First-principles data

| compound | symmetry | system | method | remark | defect formation energy [eV] |
|---|---|---|---|---|---|
| SnTiO4 | Cmmm, #65 | neutral Ti monovacancy (V_Ti), Ti-rich | DFT (r2SCAN) | - | 15.1 |
| MnLu2S4 | Fd-3m, #227 | neutral Lu monovacancy (V_Lu), Lu-rich | DFT (r2SCAN) | ends as Mn on Lu's site, 4.5 Å from a vacancy of Mn | 8.0 |
| KHoC2O6 | C2/c, #15 | neutral Ho monovacancy (V_Ho), Ho-rich | DFT (r2SCAN) | ends as K on Ho's site, 4.5 Å from a vacancy of K | 15.0 |
| Cu3SbSe3 | Pnma | neutral Sb vacancy, Sb-rich | DFT (r2SCAN) | ends as another defect, in which one Cu atom has left its own site and ends 1.1 Å from the empty one | -0.1 |
| Mn3Al9Si | P63/mmc | neutral Si vacancy, Si-rich | DFT (r2SCAN) | ends as Al on Si's site, 4.3 Å from a vacancy of Al | 1.8 |
| ZrMgN2 | I41/amd, #141 | neutral Zr monovacancy (V_Zr), Zr-rich | DFT (r2SCAN) | ends as Mg on Zr's site beside a vacancy of Mg | 10.2 |
| Hf2Au | I4/mmm | neutral Hf vacancy, Hf-rich | DFT (r2SCAN) | ends as Au on Hf's site beside a vacancy of Au | 3.1 |
| Cr2FeTe4 | C2/m, #12 | neutral Cr monovacancy (V_Cr), Cr-rich | DFT (r2SCAN) | ends as Fe on Cr's site, 5.0 Å from a vacancy of Fe | 0.6 |
| TiHf4N4 | I4/m, #87 | neutral Hf monovacancy (V_Hf), Hf-rich | DFT (r2SCAN) | ends as Ti on Hf's site, 4.5 Å from a vacancy of Ti | 2.2 |
| Al5Ti2Sc | I4/mmm, #139 | neutral Sc monovacancy (V_Sc), Sc-rich | DFT (r2SCAN) | ends as Ti on Sc's site beside a vacancy of Ti | 2.2 |
| maricite-type VMgAgO4 | - | neutral Mg monovacancy (v_Mg), Mg-rich | DFT (r2SCAN) | ends as Ag on Mg's site beside a vacancy of Ag | 7.0 |
| Ag6SiO4(SO4) | I41/amd | neutral Si vacancy, Si-rich | DFT (r2SCAN) | ends as Ag on Si's site, 4.2 Å from a vacancy of Ag | 11.4 |